First-principles data

r²SCAN run on MnCu4Zn [C2/m] finished: states at the Fermi level = 0.28 per eV per atom
r²SCAN run on La3Pd2Zn2Si4 [Immm] finished: states at the Fermi level = 0.41 per eV per atom